SnGe (#166), +2% biaxial strain in the (0001) plane by r2SCAN -> lattice parameter along the a axis 4.421 Å, length of lattice vector c 21.27 Å, ρ_calc 5.294 g/cm³, average nearest-neighbor distance 2.650 Å, d_min(Sn–first shell) 2.654 Å, maximum first-shell bond length around tin 2.775 Å
AlGaIn2Sb2AsP (#8) by SevenNet-l3i5 (machine-learned potential) -> bulk modulus B 48 GPa
RuPSe (#14) by PBEsol -> G_VRH 111.0 GPa, Young's modulus E in the Hill approximation 274.1 GPa, Poisson's ratio (Hill) 0.235, polycrystalline longitudinal elastic wave velocity vl 6.634 km s⁻¹, S-wave velocity of the polycrystalline material 3.906 km s⁻¹
HgCdRb2Sb2 (#187) by PBEsol -> C44 9.76 GPa, Poisson's ratio (Hill) 0.245, polycrystalline longitudinal elastic wave velocity vl 2.770 km s⁻¹, S-wave velocity of the polycrystalline material 1.611 km s⁻¹, Debye temperature derived from elastic moduli 160.6 K
VZrS3Se (#156) by r²SCAN+rVV10 (remark: without LO-TO splitting) -> maximum zone-center phonon frequency (no LO-TO splitting) 370 cm⁻¹
Ga3Cu2La (#191), +1.6% biaxial strain in the (10-10) plane by HSE06 -> calculated E_gap 0.0 eV
MgGeTeO6 (#149) by HSE06 -> calculated minimum direct band gap 4.798 eV
Mg4SeTe3 (#121), -0.8% biaxial strain in the (001) plane by GW (G0W0 from PBE) -> calculated minimum direct band gap 3.542 eV
KLaO2 (P63/mmc) by PBEsol (remark: doubtful) -> direction-averaged hole mass mh (harmonic mean) 1.722 m_0
AgHf (#11) by HSE06 -> cell volume per atom 20 Å³/atom
MgGeAs2 (#122) by PET-OMAD-S (machine-learned potential) -> heat of formation -0.2 eV atom⁻¹
HfRb2Br4I2 (#12), on the lattice of Rb2TiBr4I2 by r2SCAN -> lowest Γ-point phonon frequency excluding acoustic modes (imaginary reported as negative) 14.75 cm⁻¹